DFT results

[ωB97M-V/SMD//B3LYP-D4 with no outer waters] monocation [La(C₅H₇O₂)(OH)(H₂O)₄]⁺ in water solution, distorted pentagonal bipyramidal, singlet, ligand bound by 2 carbonyl O; ligand, in any protonation state: acetylacetonate: IAO-derived charge on the lanthanum atom = 1.65 e, intrinsic atomic orbital charge on the acetylacetonate ligand = -0.57 e, IAO charge per coordinated H2O (avg.) = 0.13 e, IAO fragment charge of the hydroxido ligand = -0.59 e, IAO partial charge of the most positively charged hydrogen atom = 0.426 e